DFT results

| compound | space group | case | functional | result |
|---|---|---|---|---|
| orthorhombic Zr4Zn3AgIn4 | Imm2 | - | PET-MAD-S 1.6 (machine-learned potential) | highest zone-centre vibration of the computed cell 212.6 cm⁻¹ |
| rhombohedral Sr2Mg3Ga | R-3m | - | PET-OMat-S (machine-learned potential) | highest zone-centre vibration of the computed cell 280.4 cm⁻¹ |
| monoclinic LiH3S2 | C2/m | - | HSE06+D3 | highest zone-centre vibration of the computed cell 2695 cm⁻¹ |
| tetragonal ZrPbO4 | I-4m2 | - | SevenNet-l3i5 (machine-learned potential) | highest zone-centre vibration of the computed cell 725.7 cm⁻¹ |
| SnPbHf2O6 | R3m | - | DFT-r2SCAN | highest zone-centre vibration of the computed cell 807.8 cm⁻¹; energy of mixing from PbHfO3 and SnHfO3 in the R3c structure 2.575 meV/atom |
| monoclinic Y2In2SeS5 | Cm | - | HSE06+D3(BJ) | highest zone-centre vibration of the computed cell 384.2 cm⁻¹; energy of mixing from YInSe3 and YInS3 in the P3m1 structure 16.18 meV/atom |
| trigonal HfTiSnO6 | P312 | - | AM05 | highest zone-centre vibration of the computed cell 708.6 cm⁻¹ |
| tetragonal MnCd3Se4 | P-42m | using the MnHg3Se4 cell parameters | DFT-PBEsol | highest zone-centre vibration of the computed cell 223.4 cm⁻¹; largest spin moment on one atom 4.219 μB |